Computed values

Compound & Case & Method & Remark & Share of the conduction electrons in layer 3 from the bottom at n2D = 1×10¹³ cm⁻² & Share of the conduction electrons in layer 4 from the bottom at n2D = 1×10¹³ cm⁻² & Share of the conduction electrons in layer 1 from the bottom at n2D = 3×10¹³ cm⁻² & Share of the conduction electrons in layer 2 from the bottom at n2D = 3×10¹³ cm⁻² & Share of the conduction electrons in layer 3 from the bottom at n2D = 3×10¹³ cm⁻² & Share of the conduction electrons in layer 4 from the bottom at n2D = 3×10¹³ cm⁻² \\
\hline
a 4-layer stack of MoS2 in AbA BcB CaC AbA stacking & sites lettered from the bottom, anions in capitals, doped by two symmetric gates, carriers at 300 K, atoms held fixed & rev-vdW-DF2 & not checked against measurements & 0.23 & 0.07 & 0.34 & 0.29 & 0.23 & 0.15 \\
a 4-layer stack of MoSe2 in AbA BcB AbA BcB stacking & sites lettered from the bottom, anions in capitals, doped by two symmetric gates, carriers at 300 K, atoms held fixed & r²SCAN+rVV10 & not checked against measurements & 0.36 & 0.16 & 0.29 & 0.21 & 0.27 & 0.23 \\